First-principles data

DFT-LDA predicts that AlAuAg₇GeSb [Cm] (remark: doubtful: it includes the strain energy of another functional's geometry) has a formation energy referenced to the Cm phases of Ag₇AuAl₂Sb and Ag₇AuGe₂Sb of 1.791 meV/atom.